Calculated properties

r²SCAN + T-matrix and Boltzmann transport predicts that Mg on C's site in 4H-SiC in P63mc (4H polytype, quasi-cubic (k) C site, neutral, Mg relaxed off the site, like an interstitial beside a vacancy, averaged over directions) (remark: this method missed its lab check) has a lattice thermal conductivity at 300 K (1e17 defects/cm³) of 427 W/(m K), a lattice thermal conductivity at 300 K (1e18 defects/cm³) of 412 W/(m K), a lattice thermal conductivity at 300 K (1e19 defects/cm³) of 322 W/(m K) and a lattice thermal conductivity at 300 K (1e20 defects/cm³) of 165 W/(m K).